DFT results

We ran r²SCAN+rVV10 on a neutral P atom on N's site in H-covered AlN(0001) (H on three of every four top atoms, 1.00 nm² cell) and found that its mean length of the P atom's bonds to the host (in the fourth atomic layer) is 2.29 Å and its mean length of the P atom's bonds to the host (in the sixth atomic layer) is 2.18 Å.